Computed values

With GGA-PBEsol, we obtain for LiZnIn₂ [R3̄m] a lowest optical phonon frequency at Γ (imaginary shown as negative) of 39.01 cm⁻¹. Calculations on Nb₄Mn₄Ni₄Zn₃Ga [P4̄3m] with GGA-PBEsol yield a lowest optical phonon frequency at Γ (imaginary shown as negative) of 101.2 cm⁻¹. Calculations on LiZrIrSn [F-43m] with r²SCAN yield a lowest optical phonon frequency at Γ (imaginary shown as negative) of 151.2 cm⁻¹. With MACE-MPA-0 (machine-learned potential), we obtain for YTaN2O [P3221] a lowest optical phonon frequency at Γ (imaginary shown as negative) of -177.5 cm⁻¹. Calculations on Nb₂NiAl₃ [R3̄m] with HSE yield a lowest optical phonon frequency at Γ (imaginary shown as negative) of 134.1 cm⁻¹. With GGA-PBEsol, we obtain for KNCO [R3m] a lowest optical phonon frequency at Γ (imaginary shown as negative) of 116.0 cm⁻¹, a mean electronic dielectric constant ε∞ of 2.078, a directionally averaged long-wavelength refractive index of 1.442 and a ne − no of 0.232. Calculations on ScCu₂O₄ [I4₁/a] with GGA-PBEsol yield a lowest optical phonon frequency at Γ (imaginary shown as negative) of 169.3 cm⁻¹. Calculations on Sc₃IrZn₂ [P4/mmm] with PET-OMat-S (machine-learned potential) yield a lowest optical phonon frequency at Γ (imaginary shown as negative) of 92.27 cm⁻¹.